Computed values

B2GP-PLYP-D3(BJ)//ωB97X-D3(BJ) run on gas-phase dissociative ionization e⁻ + Ir(Me-amd)(cod) → Ir(cod)⁺ + Me-amd + 2 e⁻, Me-amd: N,N'-dimethylacetamidinato, cod: 1,5-cyclooctadiene (remark: not checked against measurements) finished: thermodynamic threshold energy at 0 K = 10.87 eV